| Crystal | Symmetry | Case | Method | Remark | Result |
|---|---|---|---|---|---|
| Co16BeAl15 | Cmmm | - | r²SCAN | - | ρ 6.28 g cm⁻³; E_hull (compound itself excluded from the hull) 6 meV/atom; E_coh 4.67 eV per atom; total density of states (TDOS) at E_F 0.18 per eV per atom |
| Hf₂TaNbC₄ | No. 119 | (001) slab | r²SCAN | - | surface energy γ 1.7 J/m2 |
| LiBeSnPN₄ | No. 7 | - | HSE | - | calculated smallest direct gap 4.57 eV |
| barium pyroarsenate | No. 62 | - | HSE | - | calculated E_g 5.7 eV |
| KNi₂P₄ | No. 139 | (211) slab, non-spin-polarized | r²SCAN | - | surface energy γ 0.7 J/m2 |
| CeAl₃₁N₃₂ | No. 215 | - | r²SCAN | - | V/N 11 Å³/atom |
| Zr₂GaC | No. 194 | - | r²SCAN | - | ρ 6.44 g cm⁻³; E_hull (compound itself excluded from the hull) 38 meV/atom; E_coh 6.28 eV per atom; total density of states (TDOS) at E_F 0.30 per eV per atom |
| Li₂₉Zn₂O(CN₂)₁₅(NH₂) | No. 8 | - | r²SCAN | - | heat of formation -0.7 eV per atom |
| BaPtZn | No. 194 | - | r²SCAN | - | ρ 8.45 g cm⁻³; E_hull (compound itself excluded from the hull) -41 meV/atom; E_coh 3.80 eV per atom; total density of states (TDOS) at E_F 0.39 per eV per atom |
| NaReO₃ | No. 221 | - | GGA-PBEsol | - | modulus of elasticity in shear 101 GPa; Young's modulus 264 GPa |
| hexagonal CoNiP | No. 189 | - | r²SCAN | - | modulus of elasticity in shear 98 GPa; Young's modulus 258 GPa |
| MgBeSi₂N₄ | No. 7 | - | r²SCAN+rVV10 | - | modulus of elasticity in shear 134 GPa; Young's modulus 329 GPa |
| Ta3AuC2Sb | P21/m | - | GGA-PBEsol | - | heat of formation -0.5 eV per atom |
| BaHfSe₂S | No. 62 | - | r²SCAN+rVV10 | - | ρ 6.37 g cm⁻³; E_hull (compound itself excluded from the hull) 1 meV/atom; E_coh 5.50 eV per atom |
| ZnSc₃N₂ | No. 194 | - | r²SCAN | - | ρ 4.42 g cm⁻³; E_hull (compound itself excluded from the hull) 97 meV/atom; E_coh 5.35 eV per atom; total density of states (TDOS) at E_F 0.50 per eV per atom |
| rock-salt LaO | Fm-3m | - | r²SCAN | - | V/N 17 Å³/atom |
| Ti₂WNi | No. 225 | - | GGA-PBEsol | - | V/N 14 Å³/atom |
| KMg₃SbTe₂ | No. 194 | - | HSE | - | calculated E_g 1.9 eV |
| Al₂Si₂O₇ | No. 62 | - | DD-RSH-CAM | - | calculated E_g 10.1 eV |
| W2B | I4/m | - | r²SCAN | - | bulk modulus K 347 GPa |
| W7Re2B4C7 | P-6m2 | - | r²SCAN | - | ρ 14.80 g cm⁻³; E_hull (compound itself excluded from the hull) 48 meV/atom; E_coh 7.66 eV per atom; total density of states (TDOS) at E_F 0.21 per eV per atom |
| GeSi₉ | No. 82 | - | HSE | - | calculated E_g 1.1 eV |
| YNb₃O₆ | No. 193 | - | r²SCAN | - | magnetization M 0.0 μB per atom |
| CuInZr₂S₆ | No. 11 | - | r²SCAN+rVV10 | - | ρ 4.27 g cm⁻³; E_hull (compound itself excluded from the hull) 52 meV/atom; E_coh 5.00 eV per atom |
| RbH₂S₃ | No. 5 | - | r²SCAN+rVV10 | - | calculated E_g 2.4 eV |
| NbMo₂C₂O₂ | No. 164 | - | r²SCAN | - | heat of formation -0.9 eV per atom |
| Ba3Ni6V2O8(AsO4)4 | P1 | - | r²SCAN+U | - | V/N 13 Å³/atom |
| Hf₂W₃Re | No. 166 | (112̄3) slab | r²SCAN | - | vacuum work function 4.1 eV |
| LiMgScNb6O11 | P21/m | (001) surface | r²SCAN | on (001), C next to Sc, H to O | E_ads(dissociated CH₄, adjacent fragments, r2SCAN) -0.95 eV |
| AcTcGe₃ | No. 223 | - | r²SCAN | - | ρ 8.71 g cm⁻³; E_coh 4.70 eV per atom; total density of states (TDOS) at E_F 0.62 per eV per atom |
| wurtzite germanium carbide | No. 186 | - | HSE | - | calculated smallest direct gap 4.03 eV; bandgap calculated with spin–orbit coupling (SOC) 3.24 eV |
| Ta₃Ru | No. 123 | hydrogen interstitial | r²SCAN | - | binding energy of a single interstitial H atom -0.10 eV; change in cell volume induced by one extra hydrogen atom 3.3 Å^3; change in total magnetic moment of the cell on adding one H atom 0.00 μ_B |